Calculated properties

Ba2Zn2PAsO [Cm] by SevenNet-l3i5 (machine-learned potential) (remark: without LO-TO splitting) → top optical phonon 258 cm-1
AuAsTe [C2/m] by r²SCAN → energy of formation 0.01 eV/atom
BaScTe3 [P-1], Y substituting for Sc, 1 in 6 by optB88-vdW (remark: doubtful: it includes the strain energy of another functional's geometry) → substitution energy -0.56 eV
Y3AuAl3Ge2 [P-62m] by HSE → computed band gap 0.00 eV
BaPdO3(110) surface [No. 12], t_film = 9.7 Å by HSE → computed band gap 3.22 eV
LuCuIn [P-62m] by MACE-MPA-0 (machine-learned potential) → lowest optical phonon at the zone centre (negative if imaginary) 62.85 cm⁻¹
Zr5GaSn2 [I4/mcm] by HSE → computed band gap 0.00 eV
BaAu2BiSb(100) surface [No. 129], t_film = 4.9 Å by GGA-PBEsol → work function 3.40 eV
MoPt2-type WPt2(010) surface, t_film = 5.9 Å by GGA-PBEsol → density of states within about 0.2 eV of the Fermi level 1.317 states/eV per atom
CrMoPt6 [P-6m2] by GGA-PBEsol (remark: doubtful: two programs disagree under PBEsol) → energy of formation -0.22 eV/atom
KBH4(100) surface [No. 137], t_film = 7.0 Å by PBEsol+D3(BJ) (remark: doubtful: it includes the strain energy of another functional's geometry) → surface energy 0.38 J/m2
Ge5Si2C [No. 8], neutral Ge antisite on the Si site (site 2 of 2), cell size N_atoms = 32 by HSE → density of states within about 0.4 eV of the Fermi level 0.029 states/eV per atom